DFT results

| formula | space group | functional | result |
|---|---|---|---|
| orthorhombic ScIrAl | No. 62 | r²SCAN | average Bader volume per Sc atom 11.1 Å3; average Bader volume per Ir atom 32.8 Å3; average Bader volume per Al atom 7.6 Å3 |
| tetragonal LaYMgZn | No. 99 | r²SCAN | average Bader volume per La atom 28.9 Å3; average Bader volume per Y atom 20.7 Å3; average Bader volume per Mg atom 28.7 Å3; average Bader volume per Zn atom 29.7 Å3 |
| TaRu5 | P-62m | r²SCAN | average Bader volume per Ta atom 12.3 Å3; average Bader volume per Ru atom 14.6 Å3 |
| Ca2MgPtO6 | P21/c | r²SCAN | average Bader volume per Ca atom 11.3 Å3; average Bader volume per Mg atom 4.5 Å3; average Bader volume per Pt atom 11.0 Å3; average Bader volume per O atom 12.9 Å3 |
| Ca2FeAgN | P4/mmm | r²SCAN | average Bader volume per Ca atom 13.7 Å3; average Bader volume per Fe atom 18.9 Å3; average Bader volume per Ag atom 32.8 Å3; average Bader volume per N atom 14.9 Å3 |
| tetragonal MgCu4Sb2 | No. 136 | r²SCAN | average Bader volume per Mg atom 6.7 Å3; average Bader volume per Cu atom 14.3 Å3; average Bader volume per Sb atom 29.4 Å3 |
| Cs2TaSeBr5 | I4mm | r²SCAN+rVV10 | average Bader volume per Cs atom 36.3 Å3; average Bader volume per Ta atom 12.8 Å3; average Bader volume per Se atom 36.7 Å3; average Bader volume per Br atom 36.2 Å3 |
| rhombohedral KNa2AcBr6 | No. 146 | r²SCAN+rVV10 | average Bader volume per K atom 22.1 Å3; average Bader volume per Na atom 9.6 Å3; average Bader volume per Ac atom 26.3 Å3; average Bader volume per Br atom 44.6 Å3 |
| monoclinic Sr2NiPuO6 | No. 14 | r²SCAN+U | average Bader volume per Sr atom 16.2 Å3; average Bader volume per Ni atom 8.6 Å3; average Bader volume per Pu atom 13.4 Å3; average Bader volume per O atom 13.1 Å3 |
| orthorhombic ordered Cs0.75K0.25I | No. 65 | r²SCAN+rVV10 | average Bader volume per Cs atom 41.8 Å3; average Bader volume per K atom 24.9 Å3; average Bader volume per I atom 64.4 Å3 |
| rhombohedral Ti2SbSe2 | No. 166 | r²SCAN+rVV10 | average Bader volume per Ti atom 10.8 Å3; average Bader volume per Sb atom 30.2 Å3; average Bader volume per Se atom 29.8 Å3 |
| tetragonal SrAu6Ge2 | No. 123 | r²SCAN | average Bader volume per Sr atom 18.5 Å3; average Bader volume per Au atom 20.6 Å3; average Bader volume per Ge atom 18.1 Å3 |
| monoclinic SrMgGe2O6 | No. 15 | r²SCAN | average Bader volume per Sr atom 16.9 Å3; average Bader volume per Mg atom 5.5 Å3; average Bader volume per Ge atom 8.1 Å3; average Bader volume per O atom 17.8 Å3 |
| monoclinic Sr4Rh2Zn3 | No. 12 | r²SCAN | average Bader volume per Sr atom 26.4 Å3; average Bader volume per Rh atom 28.5 Å3; average Bader volume per Zn atom 26.5 Å3 |
| NaSrYCl6 | P-31c | r²SCAN+rVV10 | average Bader volume per Na atom 9.8 Å3; average Bader volume per Sr atom 18.9 Å3; average Bader volume per Y atom 13.8 Å3; average Bader volume per Cl atom 35.2 Å3 |
| cubic ScHfCo2 | No. 225 | r²SCAN | average Bader volume per Sc atom 10.2 Å3; average Bader volume per Hf atom 14.7 Å3; average Bader volume per Co atom 18.7 Å3 |